First-principles data

| Formula | Space group | Case | Method | Remark | Minimum eigenvalue of the elastic dipole tensor P(q = -1), electron chemical potential at the VBM (positive for a defect that expands the host) [eV] | Intermediate principal component of the defect elastic dipole in charge state -1, Fermi energy at the valence-band maximum, positive for a defect that expands the host [eV] | Largest principal value of the elastic dipole tensor in charge state -1 with the Fermi level at the VBM (positive for lattice expansion) [eV] |
|---|---|---|---|---|---|---|---|
| 4H-SiC | P63mc | Al on Si's site, in its lowest form at each charge | hybrid DFT (HSE06) | not checked against measurements | 4.2 | 4.2 | 8.0 |